Computed values

Within r2SCAN+rVV10, single Re atom on S-deficient freestanding monolayer 1T-TiS$_2$, one S atom removed from the top surface (remark: this method missed its lab check) is found to have a binding energy at the most stable site, relative to the free atom (positive = bound) of 5.45 eV, an E$_{TS}$ (through-sheet penetration, free atom = 0) of -3.80 eV, a lowest-energy-site energy with respect to bulk rhenium of 2.51 eV, a transition-state energy of through-layer migration, bulk rhenium as reference of 4.17 eV, an energy change from an adatom on the pristine sheet to the most stable site of -0.59 eV and a transition-state energy for passing through the sheet, relative to an adatom on the pristine sheet of 1.07 eV. Within HSE06+rVV10 on r2SCAN+rVV10 geometries, Mn adatom on freestanding pristine 1H-WSe$_2$ monolayer, biaxially stretched by 6% (remark: the same calculation in r2SCAN+rVV10 missed its lab check) is found to have a binding energy at the most stable site, relative to the free atom (positive = bound) of 1.40 eV and an E$_{TS}$ (through-sheet penetration, free atom = 0) of -0.44 eV. Pb adatom on free-standing 1L 1H-MoSe$_2$ with one top-face Se atom exchanged for O was studied in RPBE on r2SCAN+rVV10 geometries (remark: the same calculation in r2SCAN+rVV10 missed its lab check), where its binding energy at the most stable site, relative to the free atom (positive = bound) equals 0.60 eV, its E$_{TS}$ (through-sheet penetration, free atom = 0) equals 4.64 eV, its energy change from an adatom on the pristine sheet to the most stable site equals -0.06 eV and its transition-state energy for passing through the sheet, relative to an adatom on the pristine sheet equals 5.19 eV. Within HSE06+rVV10 on r2SCAN+rVV10 geometries, one Mg atom on free-standing monolayer 1H-WSe2 with two neighbouring Se vacancies in the upper face (remark: the same calculation in r2SCAN+rVV10 missed its lab check) is found to have a binding energy at the most stable site, relative to the free atom (positive = bound) of 1.71 eV, an E$_{TS}$ (through-sheet penetration, free atom = 0) of 2.05 eV, an energy change from an adatom on the pristine sheet to the most stable site of -1.41 eV and a transition-state energy for passing through the sheet, relative to an adatom on the pristine sheet of 2.35 eV. The Cl-H pair (Cl off-centre on a vacant Ru site and interstitial H) in Ru (space group P63/mmc) (96-site supercell) was studied in r2SCAN (remark: not checked against measurements; may include binding to the vacancy beside Cl), where its E$_b$ of the most stable configuration found (E$_b$ > 0 for attraction) equals 0.326 eV. Within r2SCAN, the F-O pair (F off-centre on a vacant Rh site and interstitial O) in Rh (space group Fm-3m) (108-site supercell, 2.22 Å apart, sharing no host neighbours, F beside 3 Rh, O beside 3 Rh) (remark: not checked against measurements; may include binding to the vacancy beside F; the interaction reaches far, so further shells and periodic images may matter) is found to have a binding energy (positive for attraction) of 1.224 eV. The Ti_Co + N_i defect complex in cobalt (space group Fm$\bar{3}$m, no. 225) (supercell with 108 lattice sites) was studied in PBEsol on rescaled r2SCAN geometries (remark: not checked against measurements), where its E$_b$ of the most stable configuration found (E$_b$ > 0 for attraction) equals 0.113 eV. Within HSE06+rVV10 on r2SCAN+rVV10 geometries, Na adatom on freestanding pristine 1H-WSe$_2$ monolayer, biaxially stretched by 2% (remark: the same calculation in r2SCAN+rVV10 missed its lab check) is found to have a binding energy at the most stable site, relative to the free atom (positive = bound) of 1.05 eV and an E$_{TS}$ (through-sheet penetration, free atom = 0) of 3.87 eV. The C_Ni–C_Ni pair (both C atoms off-center) in nickel monosilicide (space group Pnma, no. 62) (MnP type structure, 96-site supercell, 5.11 Å apart, on lattice sites 4.08 Å apart, sharing no host neighbours, each C beside 4 Si and 1 Ni) was studied in r2SCAN (remark: not checked against measurements; may include binding to the vacancy beside C; the interaction reaches far, so further shells and periodic images may matter), where its binding energy (positive for attraction) equals 0.178 eV. Within PBEsol on rescaled r2SCAN geometries, the B-O pair (interstitial B and interstitial O) in Al (space group Fm-3m) (108-site supercell, 5.19 Å apart, sharing no host neighbours, B beside 6 Al, O beside 4 Al) (remark: not checked against measurements) is found to have a binding energy (positive for attraction) of 0.040 eV. Within PBEsol on rescaled r2SCAN geometries, the chlorine-oxygen complex with each atom occupying its own iridium vacancy in an off-centre position in iridium (space group Fm$\bar{3}$m, no. 225) (108-atom supercell, d(Cl–O) = 2.48 Å, site separation 2.72 Å, no common host neighbours, Cl coordinated by 3 Ir, O by 3 Ir) (remark: the same calculation in r2SCAN missed its lab check on indium's pairs in Cu and Ag; may include binding to the vacancies beside the guests; the interaction reaches far, so further shells and periodic images may matter) is found to have a binding energy (positive for attraction) of 1.348 eV. The F_Mo–N_i pair (with F off-center) in molybdenum (space group Im$\bar{3}$m, no. 229) (pair at 2.30 Å in a cell of 108 lattice sites, no bridging host atoms, 3 Mo in the first shell of F, 5 in that of N) was studied in PBEsol on rescaled r2SCAN geometries (remark: not checked against measurements; may include binding to the vacancy beside F; the interaction reaches far, so further shells and periodic images may matter), where its binding energy (positive for attraction) equals 1.250 eV. Within r2SCAN, the Mn_Cu + O_i defect complex in copper dialuminide (space group I4/mcm, no. 140) (θ-phase, 96 lattice sites per supercell, pair distance 3.84 Å, sharing 1 host neighbour, O sitting next to 4 Al atoms) (remark: not checked against measurements; the functionals find different magnetic states) is found to have a binding energy (positive for attraction) of 0.076 eV. Within RPBE on r2SCAN+rVV10 geometries, Sb single atom on defective free-standing 1H-MoTe$_2$ monolayer with one missing Mo atom (remark: the same calculation in r2SCAN+rVV10 missed its lab check) is found to have a binding energy at the most stable site, relative to the free atom (positive = bound) of 2.37 eV, an E$_{TS}$ (through-sheet penetration, free atom = 0) of -0.36 eV, an energy change from an adatom on the pristine sheet to the most stable site of -2.38 eV and a transition-state energy for passing through the sheet, relative to an adatom on the pristine sheet of -0.37 eV. The substitutional Ag-P pair (both on Cu sites) in copper (space group Fm$\bar{3}$m, no. 225) (supercell with 108 lattice sites) was studied in r2SCAN (remark: this method missed its lab check on indium's pairs in Cu and Ag), where its E$_b$ of the most stable configuration found (E$_b$ > 0 for attraction) equals 0.007 eV. Within RPBE on r2SCAN+rVV10 geometries, one Y atom on free-standing monolayer 1H-MoTe2 with two Te vacancies, one in each face and as close as they can be (remark: the same calculation in r2SCAN+rVV10 missed its lab check; at its deepest site the atom has taken the place of one Mo, which it pushed off) is found to have a binding energy at the most stable site, relative to the free atom (positive = bound) of 3.96 eV and an energy change from an adatom on the pristine sheet to the most stable site of -2.65 eV. Within rev-vdW-DF2 on r2SCAN+rVV10 geometries, one Br atom on free-standing graphene with a four-atom hole (one C and its three neighbours) whose 6 rim atoms each carry one H (remark: barely checked against measurements) is found to have an adsorption energy at the most favorable site (isolated-atom reference, positive if exothermic) of 1.50 eV, an adsorption energy referenced to ½ Br$_2$, at the deepest site of -0.26 eV and a deepest-site energy with respect to the adsorbed atom on the undefected layer of -0.63 eV. Within RPBE on r2SCAN+rVV10 geometries, single Pb atom on S-deficient freestanding monolayer 1T-HfS$_2$, one S atom removed from the top surface (remark: the same calculation in r2SCAN+rVV10 missed its lab check) is found to have a binding energy at the most stable site, relative to the free atom (positive = bound) of 2.33 eV, an E$_{TS}$ (through-sheet penetration, free atom = 0) of 2.39 eV, an energy change from an adatom on the pristine sheet to the most stable site of -0.81 eV and a transition-state energy for passing through the sheet, relative to an adatom on the pristine sheet of 3.91 eV. GaSe monolayer, free-standing, with one top-side Se point vacancy and one Zr atom was studied in rev-vdW-DF2 on r2SCAN+rVV10 geometries (remark: the same calculation in r2SCAN+rVV10 missed its lab check; a lower state that displaces an atom of the sheet isn't counted), where its binding energy at the most stable site, relative to the free atom (positive = bound) equals 5.77 eV and its energy change from an adatom on the pristine sheet to the most stable site equals -0.55 eV. Within rev-vdW-DF2 on r2SCAN+rVV10 geometries, one C atom on free-standing graphene with a 55-77 Stone-Wales defect (remark: barely checked against measurements) is found to have an adsorption energy at the most favorable site (isolated-atom reference, positive if exothermic) of 6.25 eV. Zr/h-BN free-standing monolayer with a pentagon-heptagon grain boundary, tilt angle 21.8°, homoelemental N-N bonds (one Zr atom) was studied in RPBE on r2SCAN+rVV10 geometries (remark: the same calculation in r2SCAN+rVV10 missed its lab check), where its binding energy at the most stable site, relative to the free atom (positive = bound) equals 4.35 eV and its energy change from an adatom on the pristine sheet to the most stable site equals -3.89 eV. an isolated Pt adatom on free-standing 1H-phase monolayer MoS$_2$ with one S vacancy in the top surface, strained biaxially by +4% (tensile) was studied in r2SCAN+rVV10 (remark: this method missed its lab check), where its binding energy at the most stable site, relative to the free atom (positive = bound) equals 6.26 eV, its E$_{TS}$ (through-sheet penetration, free atom = 0) equals -2.47 eV, its lowest-energy-site energy with respect to bulk platinum equals -0.15 eV, its transition-state energy of through-layer migration, bulk platinum as reference equals 3.64 eV, its energy change from an adatom on the pristine sheet to the most stable site equals -2.86 eV and its transition-state energy for passing through the sheet, relative to an adatom on the pristine sheet equals 0.93 eV. Ga adatom on free-standing 1L 1H-WSe$_2$ with one top-face Se atom exchanged for O was studied in rev-vdW-DF2 on r2SCAN+rVV10 geometries (remark: the same calculation in r2SCAN+rVV10 missed its lab check), where its binding energy at the most stable site, relative to the free atom (positive = bound) equals 1.21 eV, its E$_{TS}$ (through-sheet penetration, free atom = 0) equals 2.75 eV, its energy change from an adatom on the pristine sheet to the most stable site equals -0.25 eV and its transition-state energy for passing through the sheet, relative to an adatom on the pristine sheet equals 3.71 eV. Within rev-vdW-DF2 on r2SCAN+rVV10 geometries, 1H-MoTe$_2$ monolayer, free-standing, with one top-side Te point vacancy and one Mo atom (remark: the same calculation in r2SCAN+rVV10 missed its lab check) is found to have a binding energy at the most stable site, relative to the free atom (positive = bound) of 5.24 eV, an E$_{TS}$ (through-sheet penetration, free atom = 0) of -2.74 eV, an energy change from an adatom on the pristine sheet to the most stable site of -4.06 eV and a transition-state energy for passing through the sheet, relative to an adatom on the pristine sheet of -1.55 eV.